First-principles data

- hexagonal MgNi6Ge6 in P6/mmm, (10-11) surface plane, 11.4 Å thick film: DFT-LDA mean density of states in a window of roughly ±0.2 eV centred on E_F 0.506 states/eV per atom
- Hf5In2, (100)-oriented slab, approximately 13 Å thick, {211} in cubic notation, with zirconium replacing the outermost hafnium: GGA-PBEsol mean density of states in a window of roughly ±0.2 eV centred on E_F 1.158 states/eV per atom
- monoclinic Y2Al3Si2 in C2/m, (100) surface plane, 9.9 Å thick film: GGA-PBEsol mean density of states in a window of roughly ±0.2 eV centred on E_F 0.599 states/eV per atom
- monoclinic PtPd5 in C2/m, (100) surface plane, 4.5 Å thick film: optPBE-vdW mean density of states in a window of roughly ±0.2 eV centred on E_F 2.287 states/eV per atom
- TiRu3P2 in Pmc21, (010) surface, 20.4 Å film: rMS-RPBEl (remark: doubtful: the average over energy may be far from the value at the Fermi level itself, and can even change the other way) mean density of states in a window of roughly ±0.2 eV centred on E_F 0.365 states/eV per atom
- trigonal ZrTaCSn in P-3m1: GGA-PBEsol mean density of states in a window of roughly ±0.2 eV centred on E_F 0.390 states/eV per atom, VRH shear modulus G 88.97 GPa, VRH-averaged elastic modulus E 224.8 GPa, elastic tensor component C11 250.3 GPa, elastic tensor component C12 79.35 GPa, elastic tensor component C13 127.5 GPa
- MnAl5 in P6322, (10-10) surface, 12.4 Å film: DFT-LDA (remark: doubtful) mean density of states in a window of roughly ±0.2 eV centred on E_F 0.561 states/eV per atom
- tetragonal Ir4CoAl5 in P4/mmm, (110) surface plane, 4.2 Å thick film: HSE12s mean density of states in a window of roughly ±0.2 eV centred on E_F 0.397 states/eV per atom, spin polarisation near the Fermi level 10.45 %, largest local spin magnetic moment μ_spin 1.839 μ_B
- tetragonal CaMgIn in P4/nmm: GGA-PBEsol (remark: doubtful) mean density of states in a window of roughly ±0.2 eV centred on E_F 0.426 states/eV per atom
- WRu2Si, (110)-oriented slab, film thickness ~8 Å, plane indexed on the ordered lattice, Ni replacing the outermost Ru atoms: HISS (remark: doubtful) mean density of states in a window of roughly ±0.2 eV centred on E_F 0.368 states/eV per atom
- monoclinic CaAgGe2 in P21/m: r²SCAN mean density of states in a window of roughly ±0.2 eV centred on E_F 0.240 states/eV per atom
- B19 WIr in Pmma: LDA (VWN) mean density of states in a window of roughly ±0.2 eV centred on E_F 0.621 states/eV per atom, average band velocity magnitude at E_F 5.826 10⁵ m/s
- La2In in Pnma, (001) surface, 19.5 Å film: r²SCAN (remark: doubtful: the cells may differ in a second way, such as a distortion that only some of them made, so their differences needn't come from the stated change) mean density of states in a window of roughly ±0.2 eV centred on E_F 0.964 states/eV per atom
- SbSe2 in P-3m1, sheet, 5 layers: HSE06+D3(BJ) mean density of states in a window of roughly ±0.2 eV centred on E_F 0.471 states/eV per atom
- tetragonal Ti5Te4 in I4/m, (110) surface plane, 14.3 Å thick film: r²SCAN mean density of states in a window of roughly ±0.2 eV centred on E_F 0.743 states/eV per atom
- hexagonal Mg3PtAl3Ge2 in P-62m: GGA-PBEsol mean density of states in a window of roughly ±0.2 eV centred on E_F 0.201 states/eV per atom, VRH shear modulus G 44.65 GPa, VRH-averaged elastic modulus E 114.1 GPa, elastic tensor component C11 147.4 GPa, elastic tensor component C12 46.84 GPa, elastic tensor component C13 60.89 GPa
- tetragonal RuIr4 in I4/m, (110) surface plane, 17.1 Å thick film: SCAN+rVV10 mean density of states in a window of roughly ±0.2 eV centred on E_F 0.967 states/eV per atom
- AlB2-type thorium disilicide, (10-11) surface plane, 10.7 Å thick film: HISS (remark: doubtful) mean density of states in a window of roughly ±0.2 eV centred on E_F 0.468 states/eV per atom
- tetragonal Cr4Ga in I4/m, (101) surface plane, 7.9 Å thick film: r²SCAN mean density of states in a window of roughly ±0.2 eV centred on E_F 0.681 states/eV per atom
- Ti2AlC in R3m, (11-20) surface, 9.1 Å film: GGA-PBEsol mean density of states in a window of roughly ±0.2 eV centred on E_F 0.762 states/eV per atom
- NbPt, (100)-oriented slab, roughly 9 Å in thickness, outermost Nb sites occupied by Ti: PBEsol+SOC mean density of states in a window of roughly ±0.2 eV centred on E_F 1.321 states/eV per atom
- VZnGa2, (100)-oriented slab, roughly 9 Å in thickness, outermost V sites occupied by Ti: vdW-DF-C09 mean density of states in a window of roughly ±0.2 eV centred on E_F 0.793 states/eV per atom, spin polarisation near the Fermi level -4.09 %
- MgPtSn in P-62m, (10-10) surface, 10.7 Å film: HSE mean density of states in a window of roughly ±0.2 eV centred on E_F 0.326 states/eV per atom
- tetragonal Mg2Sc2Co in I4/mmm, (001) surface plane, 10.0 Å thick film: HSE mean density of states in a window of roughly ±0.2 eV centred on E_F 0.369 states/eV per atom, spin polarisation near the Fermi level 79.04 %, largest local spin magnetic moment μ_spin 1.712 μ_B
- hexagonal indium in P63/m, (0001) surface plane, 9.8 Å thick film: GGA-PBEsol mean density of states in a window of roughly ±0.2 eV centred on E_F 0.593 states/eV per atom
- Hf2Zr2Nb3N7 in C2/m, (100) surface, 9.9 Å film: TM (remark: doubtful) mean density of states in a window of roughly ±0.2 eV centred on E_F 0.467 states/eV per atom
- tetragonal Mg4GaSn in P4/mmm: r²SCAN mean density of states in a window of roughly ±0.2 eV centred on E_F 0.349 states/eV per atom
- tetragonal MgIrZn2 in I-4m2, (100) surface plane, 3.8 Å thick film: r²SCAN (remark: doubtful) mean density of states in a window of roughly ±0.2 eV centred on E_F 0.414 states/eV per atom
- hexagonal Mg2PdGa3 in P63/mmc, (10-10) surface plane, 9.0 Å thick film: GGA-PBEsol mean density of states in a window of roughly ±0.2 eV centred on E_F 0.385 states/eV per atom
- tetragonal Sn5BiSb4 in I4/mmm: DFT-LDA mean density of states in a window of roughly ±0.2 eV centred on E_F 0.571 states/eV per atom
- tetragonal SrCoSi in P4/nmm, (100) surface plane, 3.9 Å thick film: r2SCAN+rVV10 mean density of states in a window of roughly ±0.2 eV centred on E_F 0.708 states/eV per atom
- rhombohedral Sc4Rh2CuZn in R-3m, (10-10) surface plane, 3.9 Å thick film: GGA-PBEsol mean density of states in a window of roughly ±0.2 eV centred on E_F 0.903 states/eV per atom